DFT results

r2SCAN predicts that the (001) surface of Ti3MoRh (Cmcm) (8.8 Å film) has a mean density of states in a window of roughly ±0.2 eV centred on E_F of 0.852 states/eV per atom.
HSE06 predicts that ordered HfSb₀.₂₅As₀.₂₅P₀.₅(11-20) surface (P-6m2, hexagonal) (film 7.4 angstroms in thickness) has a mean density of states in a window of roughly ±0.2 eV centred on E_F of 0.420 states/eV per atom.
WC gives the (100) surface of ZrPd2Cu (I4/mmm) (7.9 Å film) a mean density of states in a window of roughly ±0.2 eV centred on E_F of 0.910 states/eV per atom.
r²SCAN+SOC gives ZrScN₂(11-20) surface (R-3m, rhombohedral) (film 11.2 angstroms in thickness) (remark: doubtful) a mean density of states in a window of roughly ±0.2 eV centred on E_F of 0.318 states/eV per atom.